DFT results

SnPtS2TeSe [C2/m]
functional: rev-vdW-DF2
remark: doubtful: it includes the strain energy of another functional's geometry
mixing energy relative to SnPtS2Te2 and SnPtS2Se2 in the P2/m structure: -1.072 meV atom⁻¹